First-principles data

DD-RSH-CAM predicts that a Sr-for-B substitution (Sr_B) in h-BN (P63/mmc) has a zero-phonon line energy E_ZPL for capture of an electron by the defect with charge 0 of 3.64 eV, a relaxation energy for electron capture in charge state 0 of 0.80 eV, an Eem (radiative e⁻ capture, initial charge 0) of 2.84 eV and a spectral width of the emission at room temperature (e⁻ capture, initial q = 0) of 0.76 eV.
HSE06 gives As on Si's site next to interstitial C in 4H-SiC (P63mc) a M_tot (q = +3) of 0 Bohr magnetons, a M_tot (q = +2) of 1 Bohr magnetons, a M_tot (q = 0) of 1 Bohr magnetons and a M_tot (q = -1) of 0 Bohr magnetons.
r2SCAN with HSE06 band edges predicts that La on Ba's site in BaSc2Si3O10 (P21/m) has a zero-phonon line (ZPL) for hole capture at q = 0 of 5.54 eV, a dFC (hole capture, initial charge state 0) of 1.05 eV, an average phonon energy ⟨ħω⟩ for hole trapping at a defect of charge 0 of 65 meV, a Huang–Rhys factor (lower bound) for hole capture in the 0 charge state of 16.1, a classical barrier height Eb for nonradiative h⁺ capture at q = 0 of 4.82 eV and a free-to-bound emission peak (radiative hole capture, initial q = 0) of 4.49 eV.
r2SCAN predicts that Ba3V2O8 (R-3m) has a heat of formation of -3.15 eV per atom.
HSE06 predicts that a Cu monovacancy (V_Cu) in Cu2MgGeTe4 (I-42m) has an E(0/1-) - E_VBM of 0.05 eV and an E_CBM - E(0/1-) of 0.83 eV.
r2SCAN predicts that the PaPt5 (111) surface (F-43m) (3 Pt termination above Pt) has a work function Φ of 5.27 eV.
HSE06 gives H in an interstitial position (H_i) in BaSrCu2Se2F2 (P4mm) (remark: further charges may be stable) an E(1+/1-) - E_VBM of 1.12 eV and an E_CBM - E(1+/1-) of 1.41 eV.
r2SCAN gives the (013) surface of Ca3Al2Si2 (Immm) (ending in Ca over Al) a scalar surface stress ½ Tr f (positive if tensile) of 0.1 N/m.
DD-RSH-CAM gives O vacancy in Th2O(PO4)2 (Cmce) (site 4a at 0 0 0) an E(2+/1+) - E_VBM of 5.21 eV, an E_CBM - E(2+/1+) of 4.05 eV, an E(1+/0) - E_VBM of 7.05 eV, an E_CBM - E(1+/0) of 2.21 eV, an E(0/1-) - E_VBM of 8.29 eV and an E_CBM - E(0/1-) of 0.98 eV.
r2SCAN with HSE06 band edges gives I on Te's site in Cu2TiTe3 (C2/m) (site 4i at 0.09 0 0.83, in the growth that favours it most) a midgap formation energy of 0.94 eV.
r2SCAN+rVV10 gives the Na6MnTe4 (11-20) surface (P63mc) (Na (out of NaTe) termination above Te (out of NaTe) and Na) a m_loc of the uppermost Mn sites of 4.36 Bohr magnetons.
r2SCAN gives the YCuOSe (102) surface (P4/nmm) (CuO termination above Se) a Cu surface-atom displacement along the outward normal, referenced to the slab center of -0.62 angstrom and an O surface-atom displacement along the outward normal, referenced to the slab center of -0.01 angstrom.